{"compound": "P42/nmc tetragonal HfO₂, Cr on 18.8% of cation sites, compensating O vacancies on 4.69% of O sites", "system": "zero stress, one Hf₂₆Cr₆O₆₁ special quasirandom structure (SQS)", "method": "r2SCAN+rVV10", "remark": "the tetragonal cell is distorted, and is tetragonal only on average", "density [g/cm³]": 9.602, "effective polar phonon frequency [cm-1]": 282}
{"compound": "tetragonal HfO₂ (P42/nmc) with Zr on 50% of cation sites in a layer-by-layer filling of adjacent cation planes normal to the polar phase's c axis", "system": "no applied stress or strain, modeled with a Hf₁₆Zr₁₆O₆₄ cell", "method": "r2SCAN+rVV10", "density [g/cm³]": 8.330, "effective polar phonon frequency [cm-1]": 178}